Simulation summary

According to rev-vdW-DF2, an ordered monolayer of the carboxylic acid C9H18O2 (R-COOH → RCOO* + H*, R = octyl, H* on a surface anion) on adsorbate-free rutile-type GeO₂(110) (3.74 × 10¹⁴ molecules/cm², 2 per cell) (remark: sensitive to the slab's thickness) has a count of tail torsion angles in the gauche state of 0 per cell, an average number of molecule–surface bonds of 1.5 per molecule and a mean O_ads–Ge_surf bond length of 2.01 Å.

According to LDA on r²SCAN+rVV10 geometries, a shorted capacitor of polar (Pca21) Hf0.5Zr0.5O2 (001) between N-ended TiN(111) electrodes (8 cation planes thick, ordered alloy, rock-salt TiN strained to fit the film, abrupt single-domain model, polarization counted from cubic fluorite, with 1/2 O added for each outermost cation at its top interface) (remark: not checked against measurements; an electrode reconstructed; such voltages were far off in lab checks, mostly with the wrong sign) has a top-minus-bottom electron barrier asymmetry at D = 0, expressed as a voltage of -0.34 V.

According to DFT-r2SCAN, an iridium dopant on a silicon site in cubic cobalt disilicide (#225) has a q_Bader(Ir) of -0.59 e, a local magnetic moment on Ir of 0 μB, a relaxation volume ΔV_rel of 4.0 Å3, a shortest Ir-Co interatomic distance of 2.32 Å and a shortest Ir-Si interatomic distance of 2.69 Å.

At the DFT-r2SCAN level, a sodium dopant on a zinc site in cubic zinc sulfide shows a Bader charge of the Na atom in charge state -1 of 0.82 e.

At the HSE06 on r²SCAN+rVV10 geometries level, polar o-Hf₀.₅Zr₀.₅O₂ with 12.5% of the cations replaced by Ti (film constrained in plane to the (111) net of the polar phase, biaxially strained by +2%, own lowest-energy orientation, alloy modeled by one Hf₁₄Zr₁₄Ti₄O₆₄ SQS) (remark: not checked against measurements) shows a relative energy (polar Pca2_1 film = 0) of 0.0 meV per formula unit.

According to r²SCAN+rVV10, wurtzite GaN co-doped with Mg (8.33% of cation sites) and Ge (8.33% of cation sites) (stress-free, single Ga₄₀Mg₄Ge₄N₄₈ special quasirandom structure, collective polarization reversal through the hexagonal-BN-like intermediate) (remark: this method missed its lab check; real films switch at far lower fields) has a forward intrinsic coercive field (maximum-slope estimate from the switching path) of 40.9 MV/cm and a backward intrinsic coercive field (maximum-slope estimate from the switching path) of 40.6 MV/cm.

According to HSE06 on r²SCAN geometries, an O atom (bonded to 3 Ga; 3.74 Å from the defect) at an O vacancy (charge +2; the missing O was bonded to 2 Ga and 2 Zn; nearest metals Ga at 1.8 Å, Ga at 2.0 Å, Zn at 2.1 Å, Zn at 2.6 Å and Zn at 3.4 Å) in amorphous Ga-Zn oxide (Ga:Zn = 1:1) (remark: such values missed their lab check; a learned potential made the glass) has a ¹⁷O quadrupolar coupling constant C_Q of 4.93 MHz.

At the HSE06 ΔSCF on r²SCAN+rVV10 geometries level, a C atom (in a molecule with no bond to the surface; bonded to 3 H and C) of intact adsorbed EtCOOH on β-Si₃N₄(0001) surface with 6.0 NH₂ and 6.0 NH groups per nm² (at a coverage of 0.67/nm²) (remark: its lab check passed, but had no case like this) shows a C 1s binding energy (referenced to the vacuum level of the adsorbate-free surface, calibrated to one measured line) of 289.25 eV.